r²SCAN predicts that BiLi2S3 (space group P-1, #2) has a calculated E_g of 1.6 eV.
r²SCAN gives the Mössbauer signal from 99Ru nuclei in Pt2Ru3Ta2 (space group C2/m, #12) a ⟨δ⟩ relative to Ru metal of -0.08 mm/s.
HSE predicts that TiHfSi2O8 (space group I-4m2, #119) has a calculated E_g of 4.2 eV.
r²SCAN gives Ni9V2Si (space group P4/mmm, #123) a n(V 3d) per atom summed over filled states of 3.9, a vanadium 3d band centre (filled states only, Fermi level at zero) of -2.92 eV, a n(Ni 3d) per atom summed over filled states of 8.8, a nickel 3d band centre (filled states only, Fermi level at zero) of -2.51 eV, a n(Si 3p) per atom summed over filled states of 3.1 and a silicon 3p band centre (filled states only, Fermi level at zero) of -5.19 eV.
HSE predicts that C13H13NO3 (space group P-1, #2) has a calculated lowest direct bandgap of 3.73 eV and a calculated SOC-corrected band gap of 3.73 eV.
r²SCAN predicts that In3Pd3Mg (space group R-3m, #166) has a bulk modulus K of 106 GPa.
r²SCAN predicts that Zn4Sr3Ba3 (space group Amm2, #38) has an average net Bader charge per Ba atom of 0.93 e, an average net Bader charge per Sr atom of 0.96 e and an average net Bader charge per Zn atom of -1.32 e.
r²SCAN gives ZnCa6Si2 (space group Immm, #71) a closest Si–Si contact distance of 2.41 angstrom, a minimum Ca–Si interatomic distance of 2.99 angstrom and a minimum Ca–Zn interatomic distance of 3.25 angstrom.
r²SCAN gives GaPd6Sr2Si (space group C2/m, #12) a Sr 4d projected DOS at the Fermi level (states/eV per Sr atom) of 0.18, a Pd 4d projected DOS at the Fermi level (states/eV per Pd atom) of 0.16, a Ga 4s projected DOS at the Fermi level (states/eV per Ga atom) of 0.029, a Ga 4p projected DOS at the Fermi level (states/eV per Ga atom) of 0.43 and a Si 3p projected DOS at the Fermi level (states/eV per Si atom) of 0.50.
r²SCAN predicts that Ga5PdY (space group P4/mmm, #123) has a λ at the reflectance dip of 670 nm and a R at the reflectance dip of 60 %.
r2SCAN shifted to the HSE06 gap predicts that NaLiTcF6 (space group P-31c) has a n(0) of 1.51, a high-frequency dielectric constant of 2.30, an index of refraction n for 589 nm light of 1.53, an optical birefringence (λ → ∞) of 0.029, a birefringence (λ = 589 nm) of 0.030 and an Abbe number V_d of 57.
r2SCAN shifted to the HSE06 gap predicts that CaAl4O7 (space group C2/c) has a refractive index at 589 nm for light polarized along b of 1.61, a refractive index at 589 nm at 36° to the c axis of 1.62 and a refractive index at 589 nm for light polarized at 44° to a of 1.63. Measurements on it find a refractive index of 1.64 (single crystal, approximate, 0.4% Nd).
r²SCAN predicts that Cr7V3 (space group C2/m, #12) has a calculated E_g of 0.0 eV.
r2SCAN+rVV10 predicts that SnPuLiCl6 (space group P-31c, #163) has a convex hull distance ΔE_hull of 62 meV per atom, a cohesive energy of 3.79 eV atom⁻¹, a calculated density of 4.03 g/cm3 and a formation energy per atom including spin-orbit coupling of -1.919 eV atom⁻¹.
r²SCAN gives InBa (space group Cmmm, #65) an average net Bader charge per Ba atom of 1.10 e and an average net Bader charge per In atom of -1.10 e.
r²SCAN predicts that Ti5MoPd4 (space group P4/mmm) has an average net Bader charge per Ti atom of 1.32 e, an average net Bader charge per Mo atom of -1.09 e and an average net Bader charge per Pd atom of -1.37 e.
r²SCAN gives BaReH9 (barium nonahydridorhenate) (space group P6_3/mmc, #194) a stiffness coefficient c11 of 51.3 GPa, a stiffness coefficient c12 of 20.3 GPa, a stiffness coefficient c13 of 23.4 GPa, a stiffness coefficient c33 of 76.4 GPa and a stiffness coefficient c44 of 21.5 GPa.
r²SCAN gives MnPdCu2 (space group P4/mmm) a Mn 3d projected DOS at the Fermi level (states/eV per Mn atom) of 0.13, a Pd 4d projected DOS at the Fermi level (states/eV per Pd atom) of 0.072 and a Cu 3d projected DOS at the Fermi level (states/eV per Cu atom) of 0.061.
r²SCAN predicts that Sn2CuNiLa (space group P4/nmm, #129) has a colour parameter L* of 72, a CIELAB red-green coordinate a* of 0.00, a colour coordinate b* of 3 and a C* (CIELAB color) of 3.
r2SCAN+rVV10 gives CsAlN4H8 (space group P4/n, #85) a n(Cs 5p) per atom summed over filled states of 5.9, a mean energy of the filled cesium 5p states measured from the valence band edge of -7.59 eV, a n(Al 3p) per atom summed over filled states of 1.0, a mean energy of the filled aluminum 3p states measured from the valence band edge of -3.47 eV, a n(N 2p) per atom summed over filled states of 4.5 and a mean energy of the filled nitrogen 2p states measured from the valence band edge of -3.25 eV.
r²SCAN predicts that Al2CuPtLa (space group P4/nmm, #129) has a maximum ρλ over the transport axes of 25.7 ×10⁻¹⁶ Ω m².
r²SCAN gives Au4HfSc (space group P4/mmm, #123) a 450 nm reflectance of 49 %, a 550 nm reflectance of 50 %, a 633 nm reflectance of 47 % and a 650 nm reflectance of 46 %.
r²SCAN gives CoHf6As2 (space group P-62m, #189) an unscreened free-carrier plasma energy ħω_p of 3.52 eV, a minimum unscreened ħω_p over polarizations of 1.96 eV, a lowest plasmon energy ħω_pl of 19.13 eV, a negative of the ratio of the real to the imaginary part of the permittivity at 633 nm of 0.04, a solar absorptance at zero transmittance of 45 % and a visible light transmittance of a 10 nm film of 24 %.
r²SCAN predicts that NdB2C2 (space group P4/mbm, #127) has an average net Bader charge per Nd atom of 1.73 e, an average net Bader charge per B atom of 1.72 e and an average net Bader charge per C atom of -2.58 e.